SevenNet-l3i5 (machine-learned potential) run on Y3FeGa5 (P-62m) finished: bulk modulus = 74 GPa
SCAN run on V3GeN (Cmcm), +3.6% biaxial strain parallel to (001) finished: density of states within about 0.2 eV of the Fermi level = 0.716 states/eV per atom
LDA run on chalcopyrite silver gallium ditelluride finished: shear modulus (Hill average) = 18.88 GPa, Young's modulus (Hill average) = 51.08 GPa, elastic constant C11 = 75.45 GPa, elastic constant C12 = 51.15 GPa, elastic constant C13 = 49.76 GPa
GFN1-xTB (tight binding) run on Mo3Se5Te (Cm) (remark: doubtful: it relaxed to a cell whose proportions differ from the given one's by over 8%) finished: volume = 20.1 Å³/atom
HSE06 run on PbHg4S5 (I4/mmm), at 0.5 GPa finished: theoretical band gap = 0.00 eV
HSE06 run on LiScTi2O6 (R3) finished: lattice constant a = 5.132 Å, lattice constant c = 13.66 Å, density = 3.894 g/cm³, mean distance to the nearest neighbour = 1.901 Å
r²SCAN run on Ti2Ta2AgCu5 (P4mm) finished: lattice constant a = 3.213 Å, lattice constant c = 14.10 Å, density = 10.07 g/cm³, mean distance to the nearest neighbour = 2.631 Å
MACE-MPA-0 (machine-learned potential) run on Ti3Co2NiSi3 (P3m1) finished: formation energy = -0.44 eV/atom